First-principles data

Formula, Symmetry, Case, Method, Computed widest DOS gap near the Fermi level E_F [eV], Computed energy of the lowest unoccupied state relative to the highest occupied state [eV]
InGa2Sb3, "Cc, monoclinic", -, B3LYP, 0.365, 0.365
UH2O4, Cmce, "neutral O interstitial, 56-atom cell", LDA+U, 2.724, 2.724